compound & symmetry & case & method & remark & result \\
\hline
AuZn5 & P2_1/m, no. 11 & - & r2SCAN meta-GGA & - & theoretical band gap E_g 0.00 eV \\
Y2ZrZn3(10-10) & P-3m1, no. 164 & 16.8 Å thin film & AM05 & doubtful: it includes the strain energy of another functional's geometry & surface energy σ 1.60 J m-2 \\
Cd4Hg2S5Te & C222, no. 21 & - & r2SCAN meta-GGA & - & unit-cell edge length a 6.027 angstrom; cell length b 17.90 angstrom; c-axis length 6.022 angstrom \\
Sn2Ge5Si & Pmm2, no. 25 & neutral vacant Ge site (site 3 of 5), 32-atom supercell, elemental reference states & optPBE-vdW & doubtful: it includes the strain energy of another functional's geometry & E_form 1.51 eV \\
LiSr2RuO6(1 0 0) & I4/m, no. 87 & 5.4 Å thin film & r2SCAN meta-GGA & - & surface energy σ 0.95 J m-2 \\
K2AuSb & Cmcm, no. 63 & neutral interstitial K, 32-atom simulation cell & r2SCAN meta-GGA & doubtful: the moment doesn't fit the electron count, so bands are partly filled on this k-mesh & net spin magnetization integrated over the cell 0.501 μB; maximum site-projected spin moment 0.060 μB \\
TaWGe2Si2 & P4/mmm & neutral Ge vacancy, 24-atom cell, from the pure elements & HSE06 hybrid DFT & doubtful: it includes the strain energy of another functional's geometry & E_form 2.86 eV \\
MnSe & P63/mmc & (11-20) surface, 9.4 Å film & r2SCAN meta-GGA & not the ground state & N(E) within ~0.4 eV of E_F 0.480 states/eV per atom; spin polarization near E_F 21.03 %; maximum site-projected spin moment 4.123 μB \\